Calculated properties

cadmium(II) telluride, In<sub>Cd</sub>–V<sub>Te</sub> pair, charge -1, atom: In with 3 Te at 3.10 to 3.16 Å and 2 Cd at 3.66 Å, part of the defect / r²SCAN (remark: the vacancy's electrons may be shared out unevenly) / ground-state q<sub>Bader</sub>(In): 0.43 e